{"formula": "Bi2Te3-type indium sesquitelluride", "case": "Hg incorporated on the In sublattice (HgIn), 1 out of 14", "xc": "HSE06+D3(BJ)", "substitution energy [eV]": 0.9}
{"formula": "tetragonal La5Cu2Bi", "sg": "I4/mcm", "case": "Sb incorporated on the Bi sublattice (SbBi), 1 out of 4", "xc": "optB88-vdW", "remark": "doubtful: it includes the strain energy of another functional's geometry", "substitution energy [eV]": -0.5}
{"formula": "rutile germanium(IV) oxide", "case": "Nb incorporated on the Ge sublattice (NbGe), 1 out of 16", "xc": "DFT-PBEsol", "substitution energy [eV]": -1.8}
{"formula": "orthorhombic WMoS2Se2", "sg": "Pmn2_1", "case": "Ta incorporated on the W sublattice (TaW), 1 out of 4", "xc": "optB88-vdW", "remark": "doubtful: it includes the strain energy of another functional's geometry", "substitution energy [eV]": -0.9}
{"formula": "orthorhombic Sc5Ga2Si", "sg": "Fmmm", "case": "Nb incorporated on the Sc sublattice (NbSc) (11-fold site), 1 out of 20", "xc": "DFT (r2SCAN)", "substitution energy [eV]": 0.8}
{"formula": "monoclinic Pt2Se3Te", "sg": "P2/m", "case": "Br incorporated on the Te sublattice (BrTe), 1 out of 4", "xc": "r2SCAN+rVV10", "substitution energy [eV]": 0.4}
{"formula": "monoclinic NbW3CN3", "sg": "Cm", "case": "Bi incorporated on the W sublattice (BiW) (next to 1 C and 5 N), 1 out of 9", "xc": "hybrid DFT (HSE06)", "remark": "doubtful: it includes the strain energy of another functional's geometry", "substitution energy [eV]": 5.1}
{"formula": "beta-Si3N4", "sg": "P63/m", "case": "Ir substituting for Si, 1 in 18", "xc": "DFT (LDA)", "remark": "doubtful: it includes the strain energy of another functional's geometry", "substitution energy [eV]": 7.8}